Simulation summary

PET-OMat-S (machine-learned potential) run on TiAuIn2 (P4/mmm, no. 123) (remark: without LO-TO splitting) finished: highest zone-center phonon frequency = 211 cm⁻¹